Computed values

revPBE+D3(BJ) gives CdZn3S4 (#156) (shear strain of +4.5% between the [0001] and [11-20] directions) a hole effective mass (harmonic mean over directions) of 0.601 m0.
PBE predicts that CdMnTi2O6 (#146) has a magnetic moment per atom of 0.50 Bohr magnetons per atom.